Crystal, System, Method, Remark, In 3d XPS binding energy shift vs. the mean over In atoms in the defect-free film [eV]
amorphous InGaZnO4, "In atom (with a share of the trapped electrons; neighbours O at 2.14, 2.22, 2.24, 2.41 and 2.47 Å; nearest metal Zn at 2.61 Å; 2.01 Å from the defect) at an O vacancy holding one H (charge -1; as H on metal; the missing O was bonded to 3 In and 1 Zn; nearest metals Zn at 1.7 Å, In at 2.0 Å, In at 2.3 Å, In at 2.3 Å and Zn at 3.0 Å)", r2SCAN ΔSCF, "not checked against measurements; a learned potential made the glass; it may ionize in a larger cell; metals trap two of the electrons, and in HSE06 such forms are almost never as stable as charge +1; without the cell's charged background, about 0.2 eV higher per unit of positive charge", -0.76